First-principles data

Q: What does r²SCAN give for RuPS (space group P2$_{1}$/c) (calculated at 600 K)?
A: The lattice thermal conductivity (a) is 18 W/(m K), the lattice thermal conductivity (b) is 17 W/(m K) and the lattice thermal conductivity (c) is 19 W/(m K).